First-principles data

- amorphous Al2O3 with 7.2×10¹⁴ OH/cm², reaction AlMe2(OiPr) → AlC5H13O(H)* (in which the surface's O-H bond parts, with what it took from the surface in brackets; AlMe2(OiPr) = isopropoxodimethylaluminium), A = 1.11 nm², P = 10 Pa: transition-state theory on ωB97M-V//r2SCAN+rVV10 (remark: r2SCAN+rVV10 missed its lab check on sticking probabilities; includes a surface proton's move; no saddle was found; one patch of a glass that a learned potential made; the product can fall back, so it assumes a further step that takes 1 s; the slab has a lower form) log10 of the net rate per site in s⁻¹ at 150 °C, ignoring competing reactions -1.0, log10 of the net rate per site in s⁻¹ at 250 °C, ignoring competing reactions -0.7, log10 of the net rate per site in s⁻¹ at 350 °C, ignoring competing reactions -0.5, log10 of the net rate per site in s⁻¹ at 450 °C, ignoring competing reactions -0.4
- gaseous Ru(cymene), cymene: p-cymene: ωB97M-V//ωB97X-V spin multiplicity M of the ground electronic state 3
- Al2/4H-SiC(0001):H (one H on each top-layer Si), minimum-energy piled-up or vertical arrangement: r2SCAN+rVV10 minimum Al-Al interatomic distance in the cluster 2.49 Å, minimum distance to surface H atoms 2.70 Å, total Bader charge of the cluster 0.04 e, total Hirshfeld spin moment of the cluster 1.8 μ_B, binding energy of the cluster to the surface, relative to the free cluster in the same frozen geometry (positive if bound) 0.21 eV
- anatase TiO2 supercell of 8 formula units with 1 Be substituting for Ti and 2 F for O, stress-free P1 structure, lowest-energy arrangement identified: r2SCAN+rVV10 (remark: not checked against measurements) mean bond distance around Ti 1.935 Å, minimum first-shell bond length R_min of Ti 1.808 Å, effective coordination number of Ti 5.8, largest Ti displacement magnitude u_max from ideal positions 0.16 Å, mean bond distance around Be 1.560 Å, minimum first-shell bond length R_min of Be 1.539 Å
- gas-phase dissociation SnMe2(OMe)2 → SnMe2(OMe) + OCH3: r2SCAN-D4//ωB97X-D3(BJ) (remark: not checked against measurements) bond dissociation energy at 0 K 3.18 eV
- SiO2 on Si0.75Ge0.25(001) strained to Si, Si dangling bond (backed by two Si and one Ge, a centre of the Pb family) near the interface, 0.9 Å into the Si0.75Ge0.25 from interface 1, total charge -1, reaction: Si-H + H in a bond of the channel → bare Si + H2: HISS + transition-state theory with a kT/h prefactor (remark: one path at one site in one model; the bonds that change differ from those named; the products have a lower arrangement; the same calculation in HSE06 missed its lab check) zero-point-corrected log10 of the reverse reaction rate in s⁻¹ at 125 °C 2.6, zero-point-corrected log10 of the reverse reaction rate in s⁻¹ at 400 °C 7.1
- amorphous Si3N4 with surface densities of 4.3 NH2 and 4.3 NH per nm², reaction [C5H7O2]* + Mo(NMe2)4 → NMe2* + [C5H7O2]Mo(NMe2)3 (Mo(NMe2)4 = tetrakis(dimethylamido)molybdenum) at a full inhibitor layer of acetylacetone (enol) (bound by Hacac + NH2* → C5H7O2* + NH3; 3.4 per nm²), simulation cell cross-section 1.16 nm²: HSE06-D3(BJ)//r2SCAN+rVV10 (remark: not checked against measurements; from a constrained structure, not a true saddle; its edge-sharing tetrahedra may be unusually reactive; one patch of a glass that a learned potential made; the slab has a lower form) E_TS relative to the separated reactants 5.23 eV, transition-state energy relative to the adsorbed state 5.78 eV
- near-interface N-Si2 dangling bond in the Si3N4/Si(001) system, 4.4 Å from interface 1 on the amorphous Si3N4 side: DFT-HSE06 (remark: one site in one model; shallow levels aren't counted) Fermi-level-independent charge state within the band gap of Si -1 e
- Si(100)-(2×1), with one H on each dimer atom, reaction Si-H* + MgCp2 → Si-Mg(C5H5)* + CpH (ligand exchange on a hydrogen-ended surface), 1.18 nm² cell: r2SCAN+rVV10 (remark: not checked against measurements) adsorption energy before reaction (negative if bound) -0.48 eV, reaction energy after desorption of the gaseous product, relative to the separated reactants 0.72 eV, product-complex energy relative to the separated reactants (products adsorbed, not yet desorbed) 0.30 eV, energy cost of desorbing the gaseous product from the surface 0.41 eV
- gaseous SiCpF3, name: (cyclopentadienyl)trifluorosilane: r2SCAN-D4//ωB97X-D3(BJ) (remark: not checked against measurements) first vertical ionization energy 8.85 eV, adiabatic ionisation energy 8.47 eV
- interstitial H in amorphous InGaZnO4, mean over O sites bonded to 1 In + 2 Ga: DFT-r2SCAN (remark: a learned potential made the glass; not checked against measurements) energy relative to the mean O site, charge state +1 0.09 eV
- N_O defect in a-In-Ga-Zn-O with a cation ratio of In:Ga:Zn = 4:2:3, O site, d(In–O) = 2.05, 2.10, 2.11 Å in the defect-free cell, E_F = E_CBM, chemical potentials from ½N2 and ½O2: DFT-HSE06 (remark: a learned potential made the glass; not checked against measurements, and a related check on crystals missed; one site in one model) formation energy in charge state +1 5.59 eV, formation energy in charge state -1 4.34 eV
- free-standing (001) slab of polar orthorhombic (Pca21) Hf0.5Zr0.5O2 with 6 cation layers, [001] polar axis, Hf and Zr on alternating atomic planes, coverage per 26 Å² of 1 NH2⁻ (positive face) and 1 H⁺ (negative face): r2SCAN+rVV10 (remark: not checked against measurements) in-plane surface stress τ in the direction of the 5.04 Å cell vector (positive in tension) 1.76 N/m, transverse surface stress (90° to the 5.04 Å cell axis, tensile > 0) -0.76 N/m, absolute shear surface stress along the 5.04 Å lattice vector 1.53 N/m
- gas-phase dissociative ionization e⁻ + (SiMeCl2)2 → CH3SiClSiCl2CH3⁺ (rearranged) + Cl + 2 e⁻, parent molecule: 1,1,2,2-tetrachloro-1,2-dimethyldisilane: B2GP-PLYP-D3(BJ)//ωB97X-D3(BJ) (remark: not checked against measurements) thermochemical threshold at 0 K 11.47 eV
- chlorinated m-HfO2(-111) with 9.2 Cl/nm², reaction Hf* + 4 Cl* + 2 C2H6(g) → Hf vacancy + HfCl2(C2H5)2(g) + 2 HCl(g) at a top Hf atom (originally bonded to 4 O and 3 Cl), 1.31 nm^2 surface supercell: r2SCAN+rVV10 (remark: this method missed its lab check on which materials etch; includes the strain of a crowded layer; may include a rearrangement of the surface) overall ΔE per removed atom 5.95 eV
- BN (boron nitride) (F-43m, No. 216), As(i): DFT-HSE06 (remark: a lower state may be missing; the guest may have taken a host atom's site; this method missed its lab check) maximum stable charge state, q_max 3 e, lower end of the stable charge-state range -1 e
- polar orthorhombic (Pca21) HfO2 with Al on 6.25% of the cation sites and compensating vacancies on 1.56% of the O sites, (001) layer biaxially strained by 0%, one Hf30Al2O63 quasirandom cell, no configurational averaging: r2SCAN+rVV10 V per cation 32.85 Å3, d_polar, anion average, referenced to fluorite sites 0.242 Å, in-plane film stress, averaged over the two in-plane directions (tensile > 0) 0.0 GPa
- intermediate in the gas-phase ligand metathesis ZrF4 + Al(CH3)2Cl → ZrClF3 + Al(CH3)2F, S = 0, new bonds formed and old bonds not yet broken: PW6B95-D3(BJ)//ωB97X-D3(BJ) (remark: not checked against measurements) enthalpy minus the summed enthalpies of the isolated reactants, all at 298 K -123.2 kJ mol⁻¹
- D019 Al3Y(0001) under a thin melt-quenched Al2O3 layer, layer of 51 atoms per nm², mean of 2 samples, 137 Å² surface cell: DFT-r2SCAN (remark: not checked against measurements; a learned potential made the layer) share of surface-reflected electrons that conserve k∥ 0.38, electron interband reflection coefficient 0.44
- B-tantalum pentoxide (C2/c, No. 15), Ag(Ta), dopant-favourable growth limit, (Δμ_Ag, Δμ_Ta) = (0, -8.07) eV with respect to the elements: r2SCAN with HSE06 band edges (remark: not converged with the cell's size; a lower state may be missing; not checked against measurements) formation energy (charge +4, Fermi level at VBM) 1.46 eV
- gaseous trichloro(propyl)silane (Si(nPr)Cl3), C atom (bonded to 3 H and C), isolated molecular species: RPBE ΔSCF on r2SCAN+rVV10 geometries C 1s binding energy (referenced to the vacuum level, calibrated to one measured line) 290.74 eV, shift in C 1s core ionisation energy relative to carbon attached to 4 H in CH4 gas -0.11 eV
- decomposition of adsorbed CH3I to adsorbed CH3 and adsorbed I on silicon-terminated TiSi(210) (indexed with b < c < a): harmonic transition-state theory on r2SCAN+rVV10//rev-vdW-DF2 (remark: the same calculation in rev-vdW-DF2 missed its lab check on barriers) log10(k_f/s⁻¹) at 200 °C 3.9, log10(k_f/s⁻¹) at 300 °C 5.4, log10(k_f/s⁻¹) at 400 °C 6.4, log10(k_rev/s⁻¹) at 300 °C, per site at unit coverages -2.2, log₁₀ of the surface reaction probability per collision from the gas phase at 300 °C -1.9
- adsorbate-free W(110), surface W atom (bonded to H and 10 W, and to C and Si of the adsorbate; 0.1 Å above the adsorbate-free surface's top heavy atom) beside reacted SiMe3(NHSiMe3) (split into C5H16NSi2 (on W) and CH3 (on W)), adsorption density 0.88 nm⁻²: r2SCAN+rVV10 (remark: other products may be lower) W–H bond length 2.21 Å, shortest W–W bond 2.73 Å, maximum bond distance r_max(W–W) 3.23 Å, W–C bond length to the adsorbate 2.51 Å, W–Si bond length to the adsorbate 2.67 Å
- La3Pd4Si4 (Immm, No. 71), structure optimized with r2SCAN, axes chosen so that c > b > a: r2SCAN + SOC + Boltzmann transport with a constant relaxation time (remark: the same calculation in r2SCAN missed its lab check on Hall coefficients for a constant mean free path; so anisotropic that a polycrystal's value can lie far from the mean) weak-field ordinary Hall coefficient at 295 K with the magnetic field along the a axis 4.08 ×10⁻¹⁰ m³/C, ordinary Hall coefficient R_0 at 295 K in a weak field parallel to b (negative for electron-like carriers) 1.47 ×10⁻¹⁰ m³/C, R_H (ordinary, B → 0, B ∥ c, T = 295 K, negative if electron-like) -2.25 ×10⁻¹⁰ m³/C, directional mean of the ordinary Hall coefficient for ω_cτ ≪ 1 at 295 K (R_H < 0 for electrons) 1.10 ×10⁻¹⁰ m³/C
- gas-phase reaction NbH(NMe2)4 → Nb(NMe2)3 + HNMe2: PBE0-D3(BJ) (remark: not checked against measurements) enthalpy of reaction at 298 K 157.7 kJ mol⁻¹, entropy of reaction at 298 K and 1 bar 195 J/(mol K)
- near-interface oxygen vacancy in a-HfO2/a-InGaZnO4, 1.1 Å into the amorphous HfO2 from interface 1, total charge +2, reaction: H in the O vacancy + H on a nearby anion → the vacancy + H2: DFT-HSE06 (remark: one path at one site in one model; the H2 is bound to the site; not checked against measurements) energy barrier from the initial state to the transition state 0.70 eV, E_a,rev 0.06 eV, energy difference between final and initial states, E_f − E_i 0.64 eV
- adsorbed C2H2 on silicon-terminated MoSi2(10-11) (hexagonal polymorph): rev-vdW-DF2 (remark: this method missed its lab check) binding energy to the surface (negative if bound) -2.75 eV, reaction energy of formation from gaseous CH4 and gaseous H2 1.76 eV
- dissociation AlH2(Me-amd)* → AlH2* + Me-amd* on the Rh(111) surface, Me-amd: N,N'-dimethylacetamidinate: optB88-vdW//rev-vdW-DF2 (remark: the same calculation in rev-vdW-DF2 missed its lab check) transition-state energy relative to the gas-phase reactant -2.91 eV
- gas-phase ion-pair formation e⁻ + Fe(CO)3(OH2) → Fe(CO)2(OH2)⁻ (as loosely held pieces) + CO⁺ + e⁻: B2GP-PLYP-D3(BJ)//ωB97X-D3(BJ) (remark: not checked against measurements; spin-contaminated; a ground state's spin is unsure) thermochemical threshold at 0 K 15.13 eV
- Si–O bond cleavage in Si(OH)2F-OSi(OH)3 (SiO2 cluster model) by HF with H3PO4 in aqueous solution, associative mechanism, 3 additional explicit waters, preformed etchant complex at 1 mol/L: PBE0-D3(BJ)/SMD//B3LYP-D4 (remark: this method missed its lab check) Gibbs energy of activation at 25 °C taken as the largest increase from the reactants or any preceding minimum 40.3 kJ mol⁻¹, log10 of the Eyring rate constant per bond (s⁻¹) at 25 °C and 1 M preassociated etchant 5.7
- the gas-phase dissociative electron attachment e⁻ + SiFClI → SiClI⁻ + F: B2GP-PLYP-D3(BJ)//ωB97X-D3(BJ) (remark: not checked against measurements) thermochemical threshold at 0 K 3.20 eV
- decomposition of surface-bound cyclo[C(C(C)(CH2))CCHC(CH2)CHCH] to adsorbed cyclo[C(C(C)(CH2))CCC(CH2)CHCH] and adsorbed H over Ru(10-15): optB88-vdW//rev-vdW-DF2 (remark: the same calculation in rev-vdW-DF2 missed its lab check) activation energy from the adsorbed reactant 0.51 eV